Calculated properties

- rhombohedral Ge2BiSbTe5 in No. 160: optB88-vdW (remark: doubtful: it includes the strain energy of another functional's geometry) heat of formation -0.1 eV/atom